Cu interstitial at the interface between Si0.5Ge0.5 and the Ge(001) substrate, 0.78×10¹⁴/cm² by r²SCAN (remark: another sort of site lies lower; the alloy is an ordered stand-in) -> segregation energy (from the interior of Ge) -0.34 eV, segregation energy (from the interior of Si0.5Ge0.5) 0.02 eV
Si(111)/NiSi(100) heterointerface with Sn atoms occupying Si sites, 1.3×10¹⁴/cm² by HSE06 (remark: the contact is strongly strained; an idealized interface; the same calculation in r2SCAN failed its lab check) -> segregation energy (from the interior of Si) -0.21 eV, segregation energy (from the interior of NiSi) -0.58 eV, partition energy (inside NiSi less inside Si) 0.38 eV
chlorine in an interstitial site at the 4H-SiC(000-1)/TiC(111) interface, 0.76×10¹⁴/cm² by r²SCAN (remark: an idealized interface; this method failed its lab check on Si and Ge) -> segregation energy (from the interior of 4H-SiC) -5.12 eV, segregation energy (from the interior of TiC) 0.41 eV, shift of the electron barrier (doped less clean) 0.12 eV
Si0.5Ge0.5/Ge(001) heterojunction with an interfacial Ge or Si atom replaced by Sn, 1.55×10¹⁴/cm² by r²SCAN (remark: the alloy is an ordered stand-in) -> segregation energy (from the interior of Ge) -0.02 eV, segregation energy (from the interior of Si0.5Ge0.5) -0.04 eV, partition energy (inside Si0.5Ge0.5 less inside Ge) 0.02 eV, shift of the band offsets (Si0.5Ge0.5 less Ge) 0.00 eV
S in place of Ge at the interface of TiGe2(010) on Ge(001), 1.24×10¹⁴ per cm² by r²SCAN (remark: the contact is strongly strained; the reference site may not be converged; an idealized interface; this method failed its lab check) -> segregation energy (from the interior of Ge) -3.19 eV, segregation energy (from the interior of TiGe2) -1.16 eV, partition energy (inside TiGe2 less inside Ge) -2.03 eV
Pt substituting for Ti at the TiN(001)/InP(001) interface, 0.72×10¹⁴/cm² by r²SCAN (remark: the contact is strongly strained; an idealized interface; this method failed its lab check on Si and Ge) -> segregation energy (from the interior of TiN) -4.25 eV
NiGe(212)/Ge(001) interface with interstitial F, 1.55×10¹⁴/cm² by r²SCAN (remark: another sort of site lies lower; the contact is strongly strained; an idealized interface; this method failed its lab check) -> segregation energy (from the interior of Ge) -1.29 eV, segregation energy (from the interior of NiGe) -2.34 eV, partition energy (inside NiGe less inside Ge) 1.05 eV
Se in place of N at the interface of Al0.25Ga0.75N on GaN(0001), 2.85×10¹⁴ per cm² by HSE06 -> segregation energy (from the interior of GaN) -0.01 eV, segregation energy (from the interior of Al0.25Ga0.75N) -0.14 eV, partition energy (inside Al0.25Ga0.75N less inside GaN) 0.13 eV
P substituting for As at the TiN(001)/In0.5Ga0.5As(001) interface, 1.44×10¹⁴/cm² by HSE06 (remark: an idealized interface; the same calculation in r2SCAN failed its lab check on Si and Ge) -> segregation energy (from the interior of In0.5Ga0.5As) -0.10 eV
Sn in place of Si at the interface of Ti5Si3(10-11) on Si(001), 1.69×10¹⁴ per cm² by HSE06 (remark: another sort of site lies lower; the contact is strongly strained; an idealized interface; the same calculation in r2SCAN failed its lab check) -> segregation energy (from the interior of Si) -0.42 eV, segregation energy (from the interior of Ti5Si3) -1.46 eV, partition energy (inside Ti5Si3 less inside Si) 1.04 eV
Zn in place of In at the interface of TiN(001) on InP(001), 0.72×10¹⁴ per cm² by r²SCAN (remark: a nearly equal site gives another shift; the reference site may not be converged; an idealized interface; this method failed its lab check on Si and Ge) -> segregation energy (from the interior of InP) -0.38 eV
F interstitial at the interface between GaAs and the Ge(110) substrate, 1.46×10¹⁴/cm² by r²SCAN -> segregation energy (from the interior of Ge) -0.31 eV, segregation energy (from the interior of GaAs) -0.12 eV, partition energy (inside GaAs less inside Ge) -0.19 eV
Ga in place of Si at the interface of ZrSi(001) on Si(111), 1.95×10¹⁴ per cm² by HSE06 (remark: the contact is strongly strained; an idealized interface; the same calculation in r2SCAN failed its lab check) -> segregation energy (from the interior of Si) -1.08 eV, segregation energy (from the interior of ZrSi) -0.70 eV, partition energy (inside ZrSi less inside Si) -0.38 eV
Si(001)/Sc3Si5(11-20) heterointerface with Se atoms occupying Si sites, 0.56×10¹⁴/cm² by r²SCAN (remark: an idealized interface; this method failed its lab check) -> segregation energy (from the interior of Si) -2.93 eV, segregation energy (from the interior of Sc3Si5) -0.53 eV, shift of the electron barrier (doped less clean) 0.01 eV
Ga_Ge at the GeO2/Ge(111) heterointerface, 1.79×10¹⁴/cm² by HSE06 (remark: an idealized interface; this method failed its lab check) -> segregation energy (from the interior of Ge) -0.22 eV
Ge on (001)-oriented Si0.25Ge0.75 with Ga occupying Ge or Si lattice sites at the interface, 1.59×10¹⁴/cm² by HSE06 (remark: the alloy is an ordered stand-in) -> segregation energy (from the interior of Si0.25Ge0.75) -0.10 eV, segregation energy (from the interior of Ge) 0.04 eV, partition energy (inside Ge less inside Si0.25Ge0.75) -0.14 eV